DFT results

crystal & system & functional & remark & shortest Ru–C bond length [angstrom] & maximum bond distance r$_{max}$(Ru–C) [angstrom] & shortest adsorbate–surface Ru–W distance [angstrom] & d$_{max}$(Ru–W) to the surface [angstrom] & height above the topmost non-hydrogen atom of the adsorbate-free surface [angstrom] \\
\hline
bare W(110) surface & Ru atom (bonded to 4 C, and to 4 W of the surface) of intact adsorbed (benzene)(1,3-cyclohexadiene)ruthenium, θ = 0.88 nm⁻² & r2SCAN+rVV10 & partly dissociated, with a bond stretched by over 18% & 2.15 & 2.24 & 2.36 & 2.93 & 1.9 \\